Relaxed structures from a DFT study of interstitial Fe in Al2SbAs (P-4m2)

They can include metastable forms and reference structures, such as a clean host or a free molecule. Learned potentials proposed many of the starting structures, and made any amorphous part.

A periodic cell (Al24As12FeSb12, charge -1, net moment 3 μB), relaxed in DD-RSH-CAM:
49
Lattice="-4.1789 -8.3578 -5.9181 4.1789 -8.3578 5.9181 -8.3578 4.1789 5.9181" pbc="T T T"
As -6.321 -6.265 -2.953
Al -2.104 -12.544 -1.608
Al -6.282 -8.357 -1.597
Al -2.088 -8.359 -1.607
Al -6.279 -4.169 -1.613
Al -2.074 -4.181 -1.621
Sb -0.016 -12.516 -0.001
Sb -8.343 -8.345 0.034
Sb -4.184 -8.349 -0.006
Sb -8.365 -4.154 0.003
Sb -4.171 -4.183 -0.031
Sb -0.019 -0.024 0.003
Al -0.043 -14.626 1.615
Al -4.179 -10.445 1.588
Al 0 -10.426 1.6
Al -4.174 -6.254 1.583
Al -0.013 -6.266 1.598
Al -8.362 -6.243 1.606
Al -4.12 -2.093 1.567
Al 0.014 -2.111 1.609
Al -8.249 -2.088 1.694
As -2.092 -10.444 2.945
As -6.261 -6.199 2.944
As -10.432 -2.093 2.929
As -6.27 -10.449 2.967
As 2.08 -10.444 2.958
As -10.44 -6.272 2.967
As -2.097 -6.273 2.967
As 2.086 -6.266 2.954
As -6.151 -2.091 2.989
As -2.068 -2.094 2.966
Al -6.298 -8.305 4.247
Al -6.296 -12.583 4.263
Al -2.099 -8.367 4.312
Al 2.084 -8.35 4.299
Al -6.244 -4.163 4.339
Al -2.098 -4.182 4.327
Al -6.243 -0.016 4.338
Fe -6.251 -10.441 5.92
Sb -4.199 -8.379 5.92
Sb 0 -8.357 5.898
Sb -8.356 -4.168 5.913
Sb -0.008 -4.184 5.922
Sb -8.352 -0.007 5.913
Sb -4.17 -4.197 5.951
Al -4.202 -6.294 7.525
Al -0.032 -6.282 7.506
Al -4.182 -2.093 7.521
As -2.108 -6.333 8.87

A periodic cell (Al24As12FeSb12, charge -2, net moment 2 μB), relaxed in DD-RSH-CAM with forces of up to 0.13 eV/Å left:
49
Lattice="-4.1789 -8.3578 -5.9181 4.1789 -8.3578 5.9181 -8.3578 4.1789 5.9181" pbc="T T T"
Al -4.197 -7.264 -3.633
As -6.349 -6.103 -3.01
Fe -4.183 -9.476 -2.17
Al -6.262 -8.165 -1.666
Al -2.087 -8.184 -1.659
Al -1.93 -12.549 -1.573
Al -6.294 -4.097 -1.605
Al -2.083 -4.09 -1.639
Sb -4.138 -12.426 -0.082
Sb -0.023 -8.38 -0.022
Sb -8.326 -8.314 -0.02
Sb -8.387 -4.11 -0.01
Sb -4.179 -4.122 -0.039
Sb 0.011 -12.855 0.152
Sb -4.154 -8.262 0.174
Al -0.017 -10.572 1.446
Al 0.008 -2.031 1.4
Al 0.01 -6.273 1.548
Al -4.207 -2.015 1.539
Al -4.165 -10.412 1.638
Al -8.332 -6.209 1.565
Al -4.176 -6.131 1.648
Al -8.348 -2.002 1.555
As -2.047 -10.408 2.938
As -10.406 -6.337 2.928
As -2.061 -6.244 2.943
As -2.139 -2.135 2.913
As -6.263 -2.037 2.926
As -10.397 -1.948 2.912
As -6.265 -10.38 2.956
As -6.274 -6.216 2.968
Al 2.058 -8.325 4.213
Al -6.267 -12.483 4.263
Al -2.084 -8.329 4.281
Al -2.089 -4.172 4.294
Al -6.288 -4.122 4.306
Al -6.236 0.055 4.281
Al -6.399 -8.3 4.368
Sb -4.195 -8.301 5.845
Sb 0.011 -8.28 5.876
Sb -4.18 -4.136 5.891
Sb -8.346 -0.019 5.86
Al -0.029 -6.165 7.438
Al -4.198 -6.234 7.472
Al -4.157 -2.048 7.489
As -6.308 -6.228 8.794
As -2.096 -6.215 8.825
As -6.262 -2.051 8.822
Sb -4.209 -4.114 11.679

A periodic cell (Al24As12FeSb12, charge -4), relaxed in DD-RSH-CAM with forces of up to 0.11 eV/Å left:
49
Lattice="-4.1789 -8.3578 -5.9181 4.1789 -8.3578 5.9181 -8.3578 4.1789 5.9181" pbc="T T T"
Al -4.19 -9.365 -3.583
As -6.259 -6.196 -2.994
Fe -4.169 -7.278 -2.206
Al -6.22 -8.452 -1.683
Al -2.14 -8.493 -1.699
Al -2.062 -12.634 -1.649
Al -6.29 -4.173 -1.618
Al -1.949 -4.175 -1.574
Sb -4.157 -4.268 -0.068
Sb -0.079 -8.357 -0.033
Sb -8.382 -4.238 -0.001
Sb 0.033 -3.908 0.11
Sb -4.173 -8.406 0.158
Al -0.036 -6.171 1.444
Al 0.036 -14.771 1.459
Al -0.019 -10.467 1.545
Al -4.196 -2.171 1.545
Al -4.184 -10.555 1.596
Al -8.339 -6.353 1.575
Al -4.186 -6.287 1.644
Al -8.369 -2.151 1.593
As -6.261 -10.522 2.941
As -2.101 -10.466 2.938
As -10.413 -6.418 2.902
As -2.071 -6.282 2.939
As -2.159 -2.195 2.93
As -6.262 -2.136 2.934
As -10.425 -2.03 2.947
As -6.271 -6.294 2.983
Al -6.245 -12.634 4.24
Al 2.07 -8.409 4.198
Al -6.276 -8.418 4.279
Al -2.096 -8.369 4.273
Al -6.319 -4.201 4.316
Al -2.106 -4.224 4.306
Al -6.338 -0.072 4.352
Sb -8.351 -8.412 5.898
Sb -4.181 -8.413 5.893
Sb 0.018 -8.429 5.861
Sb -4.199 -4.22 5.906
Sb 0.013 -4.247 5.874
Sb -4.132 -0.04 5.852
Al 0.026 -6.351 7.479
Al -4.165 -6.317 7.496
Al -4.171 -2.101 7.481
As -2.052 -6.369 8.835
As -6.28 -6.323 8.808
As -6.309 -2.146 8.775
Sb -4.196 -4.304 11.657

A periodic cell (Al24As12FeSb12, charge -4, net moment 2 μB), relaxed in DD-RSH-CAM:
49
Lattice="-4.1789 -8.3578 -5.9181 4.1789 -8.3578 5.9181 -8.3578 4.1789 5.9181" pbc="T T T"
Al -4.17 -9.406 -3.604
As -6.345 -6.19 -3.006
Fe -4.176 -7.274 -2.174
Al -2.047 -12.658 -1.655
Al -6.294 -8.504 -1.723
Al -2.059 -8.524 -1.728
Al -6.316 -4.172 -1.626
Al -1.927 -4.15 -1.549
Sb -4.17 -4.276 -0.09
Sb -0.059 -8.352 -0.007
Sb -8.386 -4.235 0.013
Sb 0.048 -3.889 0.139
Sb -4.161 -8.385 0.165
Al 0.034 -14.762 1.461
Al -0.037 -6.162 1.459
Al -4.208 -2.188 1.527
Al -4.179 -10.556 1.598
Al -0.015 -10.463 1.566
Al -8.32 -6.366 1.567
Al -8.346 -2.14 1.587
Al -4.179 -6.265 1.657
As -6.259 -10.513 2.94
As -2.102 -10.456 2.945
As -10.386 -6.456 2.893
As -2.07 -6.28 2.949
As -2.159 -2.237 2.891
As -6.257 -2.135 2.94
As -6.265 -6.291 2.987
As -10.367 -1.994 2.971
Al -6.239 -12.629 4.238
Al 2.067 -8.416 4.196
Al -6.282 -8.413 4.283
Al -2.091 -8.365 4.274
Al -6.317 -4.201 4.32
Al -2.116 -4.228 4.303
Al -6.347 -0.066 4.351
Sb -8.351 -8.402 5.91
Sb -4.179 -8.408 5.885
Sb 0.016 -8.428 5.865
Sb -4.199 -4.216 5.911
Sb 0.012 -4.225 5.853
Sb -4.147 -0.058 5.853
Al -4.18 -6.317 7.494
Al -0.024 -6.328 7.451
Al -4.176 -2.101 7.496
As -2.074 -6.362 8.832
As -6.276 -6.322 8.818
As -6.31 -2.16 8.782
Sb -4.193 -4.291 11.65

A periodic cell (Al24As12FeSb12, charge -3, net moment 1 μB), relaxed in DD-RSH-CAM:
49
Lattice="-4.1789 -8.3578 -5.9181 4.1789 -8.3578 5.9181 -8.3578 4.1789 5.9181" pbc="T T T"
Al -4.191 -7.305 -3.603
As -6.351 -6.085 -3.015
Fe -4.182 -9.422 -2.164
Al -6.297 -8.179 -1.71
Al -2.051 -8.203 -1.701
Al -1.912 -12.558 -1.579
Al -6.31 -4.096 -1.606
Al -2.065 -4.079 -1.623
Sb -4.143 -12.429 -0.104
Sb -0.025 -8.368 -0.019
Sb -8.319 -8.312 -0.028
Sb -8.396 -4.112 0.006
Sb -4.188 -4.13 -0.046
Sb 0.02 -12.849 0.161
Sb -4.151 -8.278 0.162
Al -0.015 -10.564 1.445
Al 0.003 -6.262 1.545
Al -4.203 -2.031 1.542
Al 0.016 -1.989 1.465
Al -4.164 -10.418 1.624
Al -8.335 -6.227 1.572
Al -4.18 -6.154 1.629
Al -8.356 -1.987 1.558
As -6.259 -10.389 2.95
As -2.051 -10.414 2.934
As -2.072 -6.255 2.937
As -2.169 -2.146 2.927
As -6.268 -2.036 2.932
As -10.393 -1.924 2.923
As -10.365 -6.348 2.955
As -6.269 -6.219 2.964
Al 2.064 -8.322 4.204
Al -6.274 -12.483 4.263
Al -2.083 -8.336 4.269
Al -2.106 -4.183 4.278
Al -6.29 -4.127 4.305
Al -6.245 0.056 4.293
Al -6.407 -8.304 4.354
Sb -4.194 -8.295 5.835
Sb 0.013 -8.289 5.876
Sb -4.181 -4.141 5.898
Sb -8.342 0.026 5.897
Al -0.023 -6.155 7.43
Al -4.199 -6.235 7.479
Al -4.158 -2.043 7.487
As -6.307 -6.228 8.802
As -2.088 -6.218 8.827
As -6.266 -2.055 8.815
Sb -4.213 -4.113 11.675

A periodic cell (Al24As12FeSb12, charge -3, net moment 3 μB), relaxed in DD-RSH-CAM:
49
Lattice="-4.1789 -8.3578 -5.9181 4.1789 -8.3578 5.9181 -8.3578 4.1789 5.9181" pbc="T T T"
Al -4.204 -7.29 -3.618
As -6.343 -6.107 -3.019
Fe -4.195 -9.501 -2.145
Al -6.269 -8.163 -1.673
Al -1.93 -12.549 -1.572
Al -2.093 -8.193 -1.649
Al -6.286 -4.108 -1.604
Al -2.075 -4.099 -1.635
Sb -4.136 -12.423 -0.082
Sb -0.029 -8.372 -0.015
Sb -8.325 -8.308 -0.018
Sb -8.388 -4.122 -0.012
Sb -4.173 -4.129 -0.038
Sb 0.021 -12.833 0.139
Sb -4.148 -8.259 0.187
Al 0.004 -2.019 1.401
Al -0.014 -10.561 1.454
Al 0.008 -6.258 1.548
Al -4.232 -2.016 1.546
Al -4.155 -10.42 1.642
Al -8.325 -6.213 1.58
Al -8.358 -2.01 1.553
Al -4.176 -6.118 1.662
As -2.046 -10.413 2.94
As -10.43 -6.329 2.928
As -2.061 -6.234 2.938
As -2.143 -2.12 2.909
As -10.41 -1.962 2.911
As -6.28 -2.048 2.928
As -6.252 -10.381 2.952
As -6.266 -6.214 2.97
Al 2.057 -8.323 4.208
Al -6.262 -12.482 4.251
Al -6.397 -8.299 4.349
Al -2.089 -8.326 4.269
Al -2.089 -4.163 4.293
Al -6.296 -4.128 4.304
Al -6.221 0.054 4.265
Sb -4.199 -8.296 5.845
Sb 0.003 -8.293 5.869
Sb -4.182 -4.13 5.891
Sb -8.332 -0.002 5.852
Al -0.026 -6.18 7.436
Al -4.191 -6.229 7.475
Al -4.149 -2.04 7.497
As -6.302 -6.231 8.796
As -2.088 -6.213 8.824
As -6.261 -2.051 8.813
Sb -4.209 -4.108 11.675

A periodic cell (Al24As12FeSb12, net moment 4 μB), relaxed in DD-RSH-CAM:
49
Lattice="-4.1789 -8.3578 -5.9181 4.1789 -8.3578 5.9181 -8.3578 4.1789 5.9181" pbc="T T T"
As -2.084 -10.448 -2.95
As -2.088 -6.265 -2.957
As -6.33 -6.271 -2.934
Al -2.107 -12.539 -1.606
Al -6.278 -8.368 -1.59
Al -2.088 -8.367 -1.593
Al -6.273 -4.159 -1.609
Al -2.085 -4.162 -1.604
Sb -4.187 -12.531 0.008
Sb -0.02 -12.518 0.007
Sb -8.351 -8.354 0.023
Sb -4.183 -8.354 0.002
Sb -8.372 -4.178 -0.01
Sb -4.181 -4.186 -0.014
Sb 0.001 -4.171 0.001
Al -4.177 -10.442 1.601
Al 0.013 -10.422 1.602
Al -8.364 -6.259 1.606
Al -4.178 -6.263 1.59
Al -0.009 -6.257 1.594
Al -8.318 -2.07 1.63
Al -4.148 -2.096 1.579
Al 0.018 -2.086 1.603
Al -0.058 -14.593 1.663
As -2.084 -10.443 2.944
As -6.267 -10.466 2.993
As 2.093 -10.433 2.965
As -2.092 -6.261 2.956
As 2.086 -6.258 2.953
As -6.267 -6.238 2.951
As -6.218 -2.107 2.959
As -2.074 -2.086 2.954
Al -6.263 -12.645 4.224
Al -2.06 -8.356 4.291
Al -6.268 -8.323 4.301
Al 2.105 -8.335 4.307
Al -6.257 -4.176 4.325
Al -2.088 -4.173 4.315
Al -6.259 -0.043 4.332
Sb -8.335 -12.522 5.92
Fe -6.281 -10.476 5.939
Sb 0.019 -8.368 5.902
Sb -4.146 -8.346 5.902
Sb -8.353 -4.165 5.918
Sb -4.168 -4.173 5.928
Al -4.204 -6.267 7.507
Al -0.018 -6.283 7.487
Al -4.18 -2.088 7.528
As -2.103 -6.366 8.838

A periodic cell (Al24As12FeSb12, charge -1, net moment 1 μB), relaxed in DD-RSH-CAM:
49
Lattice="-4.1789 -8.3578 -5.9181 4.1789 -8.3578 5.9181 -8.3578 4.1789 5.9181" pbc="T T T"
As -6.296 -6.177 -2.992
Fe -4.171 -9.826 -1.933
Al -2.056 -12.601 -1.657
Al -6.168 -8.265 -1.678
Al -2.203 -8.248 -1.669
Al -6.274 -4.15 -1.579
Al -2.091 -4.126 -1.632
Sb -4.164 -12.429 -0.051
Sb -0.086 -8.353 -0.07
Sb -8.277 -8.321 -0.067
Sb -8.38 -4.137 -0.002
Sb -4.168 -4.117 -0.012
Sb -4.174 -8.229 0.215
Al -0.027 -10.434 1.543
Al -0.002 -6.272 1.532
Al -0.006 -2.104 1.481
Al -0.026 -14.637 1.587
Al -8.29 -6.244 1.554
Al -8.378 -2.044 1.587
Al -4.233 -2.007 1.56
Al -4.159 -10.394 1.662
Al -4.156 -6.106 1.689
As -10.402 -6.385 2.874
As -2.14 -2.194 2.898
As -6.285 -2.057 2.94
As -10.475 -2.002 2.916
As -6.27 -10.426 2.964
As -2.061 -10.44 2.983
As -2.045 -6.276 2.958
As -6.255 -6.219 2.987
Al -6.285 -12.513 4.309
Al -6.265 -8.331 4.316
Al -2.079 -8.349 4.311
Al 2.088 -8.343 4.261
Al -2.111 -4.211 4.307
Al -6.305 -4.13 4.324
Al -6.218 0.036 4.285
Sb -8.334 -0.011 5.841
Sb -8.357 -8.375 5.903
Sb -4.169 -8.323 5.902
Sb 0.016 -8.276 5.894
Sb -4.199 -4.154 5.902
Al -4.189 -6.234 7.492
Al -0.014 -6.181 7.482
Al -4.141 -2.044 7.464
As -6.291 -6.241 8.827
As -6.255 -2.113 8.794
As -2.092 -6.226 8.85
Sb -4.202 -4.159 11.799
